r²SCAN+rVV10, for the best-conducting or the mean polarisation run on LiHfSe2 [R-3m] finished: interband onset energy (interband ε₂ = 1, best-conducting or average polarisation) = 2.33 eV, ħω_p of the lowest plasmon (most conductive polarisation or polarisation average) = 1.75 eV
r²SCAN, for the best-conducting or the mean polarisation run on CaTaN2 [#166] finished: interband onset energy (interband ε₂ = 1, best-conducting or average polarisation) = 0.61 eV, ħω_p of the lowest plasmon (most conductive polarisation or polarisation average) = 1.94 eV
r²SCAN, for the best-conducting or the mean polarisation run on Ca3Cu2O4Cl2 [#139] finished: interband onset energy (interband ε₂ = 1, best-conducting or average polarisation) = 1.53 eV, ħω_p of the lowest plasmon (most conductive polarisation or polarisation average) = 1.96 eV
r²SCAN, for the best-conducting or the mean polarisation run on CaPdAs [#187] finished: interband onset energy (interband ε₂ = 1, best-conducting or average polarisation) = 0.59 eV, ħω_p of the lowest plasmon (most conductive polarisation or polarisation average) = 1.73 eV
r²SCAN, for the best-conducting or the mean polarisation run on palladium cobaltate (CoPdO2) [#194] finished: interband onset energy (interband ε₂ = 1, best-conducting or average polarisation) = 0.71 eV, ħω_p of the lowest plasmon (most conductive polarisation or polarisation average) = 8.37 eV
r²SCAN, for the best-conducting or the mean polarisation run on Sc2SnC [#194] finished: interband onset energy (interband ε₂ = 1, best-conducting or average polarisation) = 0.56 eV, ħω_p of the lowest plasmon (most conductive polarisation or polarisation average) = 13.93 eV
r²SCAN, for the best-conducting or the mean polarisation run on Rb2Bi2O5 [#55] finished: interband onset energy (interband ε₂ = 1, best-conducting or average polarisation) = 1.57 eV
r²SCAN+rVV10, for the best-conducting or the mean polarisation run on LiHfS2 [#166] finished: interband onset energy (interband ε₂ = 1, best-conducting or average polarisation) = 2.91 eV, ħω_p of the lowest plasmon (most conductive polarisation or polarisation average) = 2.03 eV
r²SCAN, for the best-conducting or the mean polarisation run on PdAlO2 [#166] finished: interband onset energy (interband ε₂ = 1, best-conducting or average polarisation) = 0.54 eV, ħω_p of the lowest plasmon (most conductive polarisation or polarisation average) = 3.23 eV
r²SCAN, for the best-conducting or the mean polarisation run on simple cubic barium bismuthate finished: interband onset energy (interband ε₂ = 1, best-conducting or average polarisation) = 2.73 eV, ħω_p of the lowest plasmon (most conductive polarisation or polarisation average) = 1.80 eV
r²SCAN+rVV10, for the best-conducting or the mean polarisation run on Na2Ag2I [#166] finished: interband onset energy (interband ε₂ = 1, best-conducting or average polarisation) = 0.60 eV, ħω_p of the lowest plasmon (most conductive polarisation or polarisation average) = 2.94 eV
r²SCAN+rVV10, for the best-conducting or the mean polarisation run on CsPd4Si4 [#87] finished: interband onset energy (interband ε₂ = 1, best-conducting or average polarisation) = 0.70 eV, ħω_p of the lowest plasmon (most conductive polarisation or polarisation average) = 0.73 eV
PBEsol, for the best-conducting or the mean polarisation run on germanium phosphide (GeP) [#225], wavelength: 800, thickness: 10 finished: interband onset energy (interband ε₂ = 1, best-conducting or average polarisation) = 0.93 eV
r²SCAN+rVV10, for the best-conducting or the mean polarisation run on CaTeBrF [#129] finished: interband onset energy (interband ε₂ = 1, best-conducting or average polarisation) = 1.29 eV
PBEsol, for the best-conducting or the mean polarisation run on RbBa2Si2Cl [#65], wavelength: 633, thickness: 10 finished: interband onset energy (interband ε₂ = 1, best-conducting or average polarisation) = 0.42 eV
r²SCAN+rVV10, for the best-conducting or the mean polarisation run on RbHf2Se6 [#71] finished: interband onset energy (interband ε₂ = 1, best-conducting or average polarisation) = 1.49 eV, ħω_p of the lowest plasmon (most conductive polarisation or polarisation average) = 14.63 eV